Computed values

[r²SCAN+rVV10] CuZn(OH)3Cl (P21/m): elastic constant (C46) = 1.2 GPa